{"compound": "GeSb4Se4", "space_group": "P3m1", "method": "r2SCAN+D4", "ΔHf [eV atom⁻¹]": -0.18}